DFT results

According to transition-state theory on rev-vdW-DF2//r²SCAN+rVV10, the reaction H2O → OH* + H* (dissociative adsorption) on adsorbate-free Ir(111) (surface supercell of 1.02 nm²) (remark: r2SCAN+rVV10 missed its lab check on barriers) has a base-10 logarithm of the rate constant (s⁻¹) at 300 °C, with the adsorbed state as the initial state of 6.3 and a base-10 logarithm of the rate constant (s⁻¹) at 400 °C, with the adsorbed state as the initial state of 7.2.
According to rev-vdW-DF2, the reaction SiN(CH3)2* → N(CH3)2* + Si* on Si-terminated IrSi(011) (axes b < a < c) (remark: this method missed its lab check) has an energy barrier for the surface reaction from the adsorbed initial state of 0.20 eV.
At the ωB97M(2) with measured sublimation enthalpies and rev-vdW-DF2's formation energy of the solid level, the reaction Ru(chd)(CO)3(g) + 6 Al(CH3)3(g) → RuAl6(s) + chd(g) + 3 CO(g) + 18 CH3(g) (chd: 1,3-cyclohexadiene) (remark: the same calculation in ωB97M-V missed its lab check) shows a ΔHr at 298 K of 31.78 eV.
According to ωB97M-V/SMD//B3LYP-D4 with no outer waters, [Ge(OH)₄](aq) + H₂O₂ ⇌ [Ge(HO₂)(OH)₃(H₂O)](aq) (ligand, in any protonation state: peroxide) (remark: not checked against measurements, and ωB97M-V/SMD's mean absolute error on binding constants is 8.1 log units) has a logarithmic equilibrium constant log K at 25 °C of -6.1 and a standard reaction Gibbs energy at 25 °C of 34.6 kJ/mol.
At the PBE0-D3(BJ)//ωB97X-D3(BJ) level, the gas-phase dissociative electron attachment e⁻ + Mo(NtBu)2H → Mo(NtBu)H + NtBu⁻ (remark: not checked against measurements; the double hybrid and the other functionals disagree) shows a thermochemical reaction threshold ΔE(0 K) of 4.43 eV.
According to PBE0-D3(BJ)//ωB97X-D3(BJ), the gas-phase dissociative ionization e⁻ + SiMe(OH)2 → Si(OH)2⁺ + CH3 + 2 e⁻ (remark: not checked against measurements) has a thermochemical reaction threshold ΔE(0 K) of 10.80 eV.
According to r²SCAN-D4//ωB97X-D3(BJ), dissociative electron attachment to gas-phase IrCl₃Br yielding IrCl₃⁻ + Br (remark: not checked against measurements; includes a large, rough spin-orbit shift; a ground state's spin is unsure) has a thermochemical reaction threshold ΔE(0 K) of -0.95 eV.
At the r²SCAN+rVV10 level, a substrate-free HfO₂ film with a thickness of 8 cation layers, cut parallel to the (011) plane of the polar Pca21 crystal (bulk P along [001], 1 surface oxygen per face per 37 Å² cell replaced, each by 2 chlorine atoms) (remark: not checked against measurements; it may have no barrier to the lower form; only metastable) shows an expansion (+) or contraction (−) of the 7–8 cation layer spacing relative to bulk (numbering starts at the face the polarization points toward) of -16.5 %.
At the B2GP-PLYP-D3(BJ)//ωB97X-D3(BJ) level, the gas-phase dissociative ionization e⁻ + MoO2F2 → MoOF2⁺ + O + 2 e⁻ (remark: not checked against measurements) shows a thermochemical reaction threshold ΔE(0 K) of 16.03 eV.
At the RPBE//rev-vdW-DF2 level, the SiCl₂* → SiCl* + Cl* step on the Si-terminated PtSi(011) slab (axes b < a < c) (remark: not checked against measurements) shows a reaction energy with each species adsorbed separately of -0.52 eV.
According to PBE0-D3(BJ) on r²SCAN+rVV10 geometries, one Ne atom in amorphous HfSiO₄ network (lowest-energy site in one cell, centered 3.04 Å from the nearest atom of the pristine glass, shortest contact Ne–O 3.05 Å) (remark: not checked against measurements; a learned potential made the glass) has a solution energy (relative to the free gas, negative if bound) of -0.11 eV.
At the transition-state theory on r²SCAN+rVV10 level, the reaction SiMe2(NMe2)2 → SiMe2(NMe2)* + NMe2* (SiMe2(NMe2)2 = bis(dimethylamino)dimethylsilane) on amorphous Ta₂O₅ with 4.7×10¹⁴ OH/cm² (cell footprint 1.27 nm², gas pressure set to 10 Pa) (remark: this method missed its lab check on sticking probabilities; one patch of a glass that a learned potential made; the product can fall back, so it assumes a further step that takes 1 s; the slab has a lower form; with estimated vibrations) shows a log₁₀ of the net reaction rate per surface site (s⁻¹) at 150 °C, side reactions ignored of 1.0, a log₁₀ of the net reaction rate per surface site (s⁻¹) at 250 °C, side reactions ignored of -1.5, a log₁₀ of the net reaction rate per surface site (s⁻¹) at 350 °C, side reactions ignored of -3.6 and a log₁₀ of the net reaction rate per surface site (s⁻¹) at 450 °C, side reactions ignored of -5.1.
At the r²SCAN ΔSCF on r²SCAN+rVV10 geometries level, an N atom (in C10H23MoN3; bonded to C and Mo; accepting an H bond from O; one of 2 alike) of the adsorbed product of the step O-Mo(NtBu)2(NMe2)* + O → O-Mo(NtBu)2(NMeCH2)* + OH (earlier: Mo(NtBu)2(NMe2)2 binds at O-H and loses NMe2 as HNMe2) on low-cristobalite SiO₂ (101) facet terminated by single silanols at 4.9/nm² (coverage = 0.61/nm2) (remark: its lab check passed, but had no case like this; the product may have lower forms) shows a N 1s binding energy (referenced to the vacuum level of the adsorbate-free surface, calibrated to one measured line) of 402.64 eV.
At the r²SCAN+rVV10 level, platinum cluster (n = 4) on a bare ZrN(100) substrate (lowest-energy geometry found, no chemical reaction with the support) (remark: this method missed its lab check) shows a binding energy per atom relative to isolated adatoms (positive = bound) of 0.40 eV, an energy per metal atom referenced to the bulk phase of the metal of 0.41 eV, an Eb/n relative to isolated gas-phase atoms (positive = bound) of 5.70 eV and a fragmentation energy into adsorbed clusters of 2 and 2 atoms of 1.10 eV.
At the transition-state theory on rev-vdW-DF2//r²SCAN+rVV10 level, the reaction Mo(C6H6)2 → C12H11Mo* + H* (by C-H scission) at a full inhibitor layer of bis(dimethylamino)dimethylsilane (bound by SiMe2(NMe2)2 → SiC6H17N2* + ½ H2; 2.0 per nm²) on bare Mo(110) (1.54 nm² cell, gas at 10 Pa) (remark: not checked against measurements; a structure isn't fully relaxed; an unconfirmed saddle; the inhibitors move aside, over an unknown barrier; with estimated vibrations) shows a log10 of the reaction probability at 250 °C of -16.4.
According to LDA, polar orthorhombic (Pca2_1) Hf₀.₅Zr₀.₅O₂, Ge on 3.12% of cation sites, uncompensated O vacancies on 1.56% of O sites (zero external stress, random alloy modelled by one Zr₁₆Hf₁₅GeO₆₃ SQS) (remark: not checked against measurements) has a unit-cell parameter a of 5.204 Å, a cell length b of 4.990 Å and a lattice constant c of 5.025 Å.